DFT results

monoclinic HfO2 (space group P21/c, #14), substitutional Ru on the Hf site, charge -3, spin 1/2, about C1 symmetry by r2SCAN on HSE06 geometries (remark: this charge is never the stable one) => net spin on all the Hf atoms -0.03 electrons, net spin on all the O atoms 0.10 electrons, net spin on all the Ru atoms 0.93 electrons